Compound  Space group  System  Method  Remark  Real part of the refractive index  Birefringence  expt.
CoTiO<sub>3</sub>  R-3  -  PBE0  of the electrons alone, at long wavelengths  2.25  0.171  -
BaTi<sub>5</sub>O<sub>11</sub>  P2<sub>1</sub>/c  geometry from r2SCAN plus rVV10 nonlocal correlation  DFT (r2SCAN)  of the electrons alone, at long wavelengths  2.33  0.0713  -
tetragonal SrWO<sub>4</sub>  -  -  revPBE+D3  of the electrons alone, at long wavelengths  1.86  0.0112  refractive index = 1.8853 (scheelite, single crystal, at 589.3 nm, along c, minimum deviation prism)
InAs  -  -  hybrid DFT (HSE06)  of the electrons alone, at long wavelengths  3.51  0.000  refractive index = 3.5 (zincblende, 298 K)